First-principles data

a mean-field microkinetic model on r²SCAN+rVV10//rev-vdW-DF2 (worse than guessing on published processes) predicts that thermal ALD of RuSi on Ru/Si-terminated CsCl-type RuSi(110) from Ru(dmbd)(CO)3, then SiH2Cl2 (doses: 10 Pa for 2 s then 100 Pa for 10 s, with 5 s purges, dmbd: 2,3-dimethylbutadiene) (remark: this model missed its lab check; growth from the precursor alone may be false; the model has no sink for the precursor's carbon, so any that stays limits growth; some by-products' volatility is assumed; no growth of RuSi, with solid SiC favoured; that may be false, as this functional puts deposition too far uphill) has a net Ru growth per cycle (200 °C) of 0.00 atoms/nm², a net Si growth per cycle (200 °C) of 0.00 atoms/nm², a net Ru growth per cycle (300 °C) of 0.021 atoms/nm² and a net Si growth per cycle (300 °C) of 0.032 atoms/nm².
PBEsol on rescaled r²SCAN geometries predicts that the bound vacancy–boron pair in Ir (iridium) [Fm-3m, no. 225] (remark: not checked against measurements) has a log10 of the vacancies per host atom needed to trap half of the B (100 °C) of -17.9, a log10 of the vacancies per host atom needed to trap half of the B (400 °C) of -10.4 and a log10 of the vacancies per host atom needed to trap half of the B (800 °C) of -7.0.
rev-vdW-DF2 gives the fragmentation of adsorbed CH3OH into CH3 and OH adspecies on Al-terminated Al3Ti(110) a C-O distance in the transition state (breaking bond) of 1.97 Å, a magnitude of the transition state's imaginary frequency (rigid slab) of 545 cm-1, a net Bader charge on the adsorbate in the transition state of -0.58 e and a zero-point correction to the forward barrier of -0.14 eV.
DFT-r2SCAN predicts that a defect pair of selenium-site phosphorus and a hydrogen interstitial in 2H-tungsten(IV) selenide (2H polytype, at the measured lattice, charge 0, atom: Se with 3 W at 2.52 to 2.53 Å, 4.5 Å from the defect) has a Bader charge of Se (ground state) of -0.55 e and a change in the Bader charge of Se (from the perfect crystal) of -0.01 e.
transition-state theory on ωB97M(2)//PBE0-D3(BJ) gives the gas-phase reaction LaCp3 + H2O → LaCp2(OH) + CpH (remark: not checked against measurements; the saddle lies below the separated products; the barrier from the reactants' complex may be much higher) a log10 of the rate per molecule in s⁻¹ under 100 Pa of the co-reactant (200 °C) of -1.1, a log10 of the rate per molecule in s⁻¹ under 100 Pa of the co-reactant (300 °C) of -0.3 and a log10 of the rate per molecule in s⁻¹ under 100 Pa of the co-reactant (400 °C) of 0.2.
collision theory for hard spheres 5 Å across gives the gas-phase oxidative addition Rh(EtCp) + Si2H6 → Rh(EtCp)(SiH3)2 (remark: not checked against measurements; no saddle was found, and the real rate may be far lower; needs a change of spin, so may be far slower; may be far slower at low pressure) a log10 of an upper bound on the rate constant in cm³ molecule⁻¹ s⁻¹ (100 °C, triplet path, high-pressure limit) of -9.5, a log10 of an upper bound on the rate constant in cm³ molecule⁻¹ s⁻¹ (200 °C, triplet path, high-pressure limit) of -9.4, a log10 of an upper bound on the rate constant in cm³ molecule⁻¹ s⁻¹ (300 °C, triplet path, high-pressure limit) of -9.4 and a log10 of an upper bound on the rate constant in cm³ molecule⁻¹ s⁻¹ (400 °C, triplet path, high-pressure limit) of -9.4.
ωB97M-V//ωB97X-D3(BJ) gives the gas-phase dissociation SnF4(PMe3)⁺ → SnF4⁺ + PMe3 (remark: not checked against measurements) a dissociation energy at 0 K of 6.43 eV.
r²SCAN+rVV10 predicts that the polar Pca2₁ phase of ZrO2 with 12.5 cat.% B and compensating vacancies on 3.12% of O sites (stress-free, one quasi-random Zr28B4O62 cell) (remark: the polar phase is strongly distorted) has a mean Born effective charge of B of 2.43 e, a mean Born effective charge of Zr of 5.24 e and a mean Born effective charge of O of -2.52 e.